Simulation summary

Ir₃Ti₂Mg (space group P4/mmm)
functional: r2SCAN meta-GGA
modulus of rigidity: 96 GPa
Young's modulus of elasticity: 245 GPa

ZnBeGe2N4 (space group Pmn21)
functional: r2SCAN meta-GGA
modulus of rigidity: 128.2 GPa
Young's modulus of elasticity: 316 GPa

CdLiRbO₂ (space group C2/m)
functional: r2SCAN meta-GGA
modulus of rigidity: 15 GPa
Young's modulus of elasticity: 42 GPa

Sn₂Cd₂Sb₃N (space group C2)
functional: r2SCAN meta-GGA
modulus of rigidity: 20.5 GPa
Young's modulus of elasticity: 55 GPa

TaYC₂ (space group R-3m)
functional: r2SCAN meta-GGA
modulus of rigidity: 165 GPa
Young's modulus of elasticity: 397 GPa

Al₈CoHf₂ (space group P4/mmm)
functional: r2SCAN meta-GGA
modulus of rigidity: 81 GPa
Young's modulus of elasticity: 199 GPa

n = 3 Ruddlesden–Popper Ti₃Sr₄O₁₀
functional: r2SCAN+U+rVV10
modulus of rigidity: 102 GPa
Young's modulus of elasticity: 253 GPa

CoMgGe (space group P4/nmm)
functional: r2SCAN meta-GGA
modulus of rigidity: 57 GPa
Young's modulus of elasticity: 141 GPa

wakefieldite (VYO₄)
functional: r2SCAN meta-GGA
modulus of rigidity: 53 GPa
Young's modulus of elasticity: 141 GPa
experiment: Young's modulus = 133 GPa

CdHg₂S₃ (space group Cc)
functional: r2SCAN+rVV10
modulus of rigidity: 14 GPa
Young's modulus of elasticity: 39 GPa

Nb₅H₄ (space group I4/m)
functional: r2SCAN meta-GGA
modulus of rigidity: 55 GPa
Young's modulus of elasticity: 150 GPa

SnTl₂Se₅ (space group I4/mcm)
functional: r2SCAN+rVV10
modulus of rigidity: 15 GPa
Young's modulus of elasticity: 39 GPa

IrDyGe₂ (space group Immm)
functional: r2SCAN+rVV10
modulus of rigidity: 62 GPa
Young's modulus of elasticity: 163 GPa

Cd2ZnS3 (space group Imm2)
functional: r2SCAN meta-GGA
modulus of rigidity: 22 GPa
Young's modulus of elasticity: 59 GPa

Co₃Mn₅ (space group P4/mmm)
functional: r2SCAN meta-GGA
modulus of rigidity: 90 GPa
Young's modulus of elasticity: 222 GPa

Sc5S7 (space group P-1)
functional: r2SCAN meta-GGA
modulus of rigidity: 48 GPa
Young's modulus of elasticity: 118 GPa